First-principles data

Compound; Symmetry; Method; Debye temperature derived from elastic moduli [K]
Zr2HgAl; Amm2; PET-OMat-S (machine-learned potential); 301.9